crystal	symmetry	case	functional	result
Mg2Sc6C	Fm-3m	-	r²SCAN	formation energy -0.27 eV per atom
YNi$_{3}$Zn$_{2}$	No. 191	-	SevenNet-l3i5 (machine-learned potential)	lowest optical-branch frequency at the BZ center (negative for an imaginary mode) 25.79 cm-1
Li$_{2}$ZnSnS$_{3}$Se	No. 1	-	WC	calculated energy gap 1.93 eV
CaMoSe4	I41/a	-	r²SCAN	density 4.487 g/cm3; average nearest-neighbor distance ⟨d$_{NN}$⟩ 2.447 Å; a 6.476 Å; c lattice constant 15.95 Å; average distance from the Ca site to its 8 nearest neighbors 3.149 Å
MgY$_{3}$Si$_{2}$	No. 123	-	HSE	calculated energy gap 0.00 eV
Rh2Cu3	R-3m	+1% biaxial strain in the (0001) plane	HSE03	electronic density of states near the Fermi level (within about 0.2 eV) 0.667 states/eV per atom; strain energy per atom 2.680 meV atom⁻¹; mean biaxial stress (tension positive) 3.254 GPa
monoclinic La3Y2LuSb3Bi3	Cm, no. 8	-	r²SCAN	mean atomic volume 33.0 Å³ per atom
CdZn$_{2}$SeTe$_{2}$	No. 119	-	r²SCAN	formation energy -0.61 eV per atom